## Ti2Co3IrPt2 (space group C2/m)
DFT (r2SCAN) results
remark: doubtful
E_f: -0.56 eV atom⁻¹

## Mg3SSe2(001) slab (space group Immm), 11.4 Å thick layer
PET-OMAD-S (machine-learned potential) results
γ_surf: 0.73 J m⁻²

## BeMg3S4 (space group I-42m)
hybrid DFT (HSE06) results
V/N: 20.3 Å³ per atom

## MgAgBi (space group P4/nmm), Se_Bi defect, 1 in every 8 substituted
DFT (LDA) results
remark: doubtful: it includes the strain energy of another functional's geometry
energy of substitution: -0.45 eV